DFT results

DFT (r2SCAN) predicts that O in the asymmetric 52.2° Σ75 GB with boundary planes (3 $\bar{4}$ 0) and (2 $\bar{1}$1 10) in CsCl-structure RuAl (lowest arrangement found, 3.0 solute atoms per nm²) (remark: not checked against measurements) has a mean E$_{seg}$ per solute atom (vs. most stable site in bulk RuAl, negative = bound) of -1.57 eV.